compound  symmetry  system  functional  result
MgK2Cl2I2  I4/mmm  -  PBEsol  optical transition energy (median) 7.788 eV; hole effective mass (harmonic mean over directions) 1.022 mₑ
Ruddlesden-Popper dibarium stannate  -  uniaxial strain ∥ [110]: -1%  PBEsol  optical transition energy (median) 8.167 eV; strain energy Es 0.868 meV per atom; σ_uniaxial (tensile > 0) -1.545 GPa
chalcopyrite magnesium silicon arsenide  -  applied [100]–[001] shear of +1.5%  TASK  optical transition energy (median) 5.467 eV
AlLiCs2H6  Fm-3m  lattice parameters set to Rb2LiAlH6 values  HSE06+BSE  optical transition energy (median) 5.933 eV
perovskite yttrium orthoscandate  -  +1.5% [100] uniaxial strain, lateral dimensions fixed  r2SCAN  optical transition energy (median) 8.739 eV; strain energy Es 2.709 meV per atom; σ_uniaxial (tensile > 0) 5.114 GPa
SiC2N4  Pn-3m  -  GW (G₀W₀@HSE06)  optical transition energy (median) 9.917 eV
ordered Ge1.5Si1.5C  Pmm2  -  TASK  optical transition energy (median) 5.178 eV
Ga2Ca2O5  Ima2  -  r2SCAN  optical transition energy (median) 9.666 eV